Si2N2O (Cmc21), C on N's site next to N on O's site by HSE06 => (2+/+) double donor level above the valence band 0.20 eV, (2+/+) double donor level below the conduction band 6.41 eV, (+/0) donor level above the valence band 0.85 eV, (+/0) donor level below the conduction band 5.76 eV, (0/-) acceptor level above the valence band 2.25 eV, (0/-) acceptor level below the conduction band 4.35 eV